First-principles data

formula, space group, theory, bulk modulus B [GPa], expt.
tetragonal AlCu2BSe4, I-4, SevenNet-l3i5+D3(BJ) (machine-learned potential), 73, -
rhombohedral Ga3InZn2O8, R-3m, MACE-MPA-0 (machine-learned potential), 159, -
cubic Cd3Mg, Pm-3m, DFT (r2SCAN), 56, Cd3Mg (P63/mmc): bulk modulus 40.1 GPa (Voigt average from measured stiffnesses)
rhombohedral CdB2GeO6, R-3, revPBE0, 154, -
hexagonal Au5Ti, P-62m, DFT (PBEsol), 175, -
tetragonal MoWZrTa, P4mm, PET-OMat-S (machine-learned potential), 180, -
TlGa4AlSb6, P3m1, DFT (PBEsol), 48, -
monoclinic InAlGa4As2Sb4, C2, DFT (PBEsol), 54, -
Rh2AgIn, P4/mmm, PET-OMat-S (machine-learned potential), 142, -
orthorhombic Cu2LiCsBr4, I222, DFT (PBEsol), 10, -
Ge3S4Se2, P3m1, rVV10, 40, -
V3IrRh2, C2/m, PET-OMat-S (machine-learned potential), 226, -
monoclinic Si2SO3, C2, PET-OMAD-S (machine-learned potential), 27, -
orthorhombic Al2Mn4ScLaMg2, C222, DFT (PBEsol), 83, -
rhombohedral Ga3In2Sb5, R3m, PET-MAD-S 1.6 (machine-learned potential), 44, -
Mg3Cd3S4Te2, P3m1, DFT (PBEsol), 50, -